First-principles data

second transition state in the aqueous cleavage of the Si-O bond of Si(CH2OH)(OH)2-OSiH3 (a cluster model of a low-k film or a silane's monolayer) by water, 3 further explicit waters, in pure water, associative path; at this point: Si-O breaks and H transfer
functional: ωB97M-V/SMD//B3LYP-D4
Si-O Wiberg bond order (bond to the leaving group): 0.35
q_IAO(central Si): 1.76 e
net atomic charge of the leaving O from IAO population analysis: -0.91 e

IM3 of Si–O bond cleavage by F⁻(aq), SiF3–OSiH3 model cluster of SiO2, 1 further explicit water, etchant at 1 mol/L, associative path; at this point: adduct
functional: ωB97M-V/SMD//B3LYP-D4
Si-O Wiberg bond order (bond to the leaving group): 0.29
q_IAO(central Si): 1.98 e
net atomic charge of the leaving O from IAO population analysis: -0.81 e

H2O + Si(OH)2F-OSiH3 (SiO2 cluster model) in water, fourth transition state of Si-O bond cleavage, 6 further explicit waters, in pure water, associative path; at this point: Si-O breaks
functional: ωB97M-V/SMD//B3LYP-D4
Si-O Wiberg bond order (bond to the leaving group): 0.23
q_IAO(central Si): 1.94 e
net atomic charge of the leaving O from IAO population analysis: -0.86 e

intermediate 2 of the F⁻-induced Si-O bond cleavage of Si(OSiH3)F2-OSiH3, a cluster model of SiO2, in water, 4 further explicit waters, etchant at 1 mol/L, associative path; at this point: adduct
functional: ωB97M-V/SMD//B3LYP-D4
Si-O Wiberg bond order (bond to the leaving group): 0.53
q_IAO(central Si): 1.93 e
net atomic charge of the leaving O from IAO population analysis: -1.01 e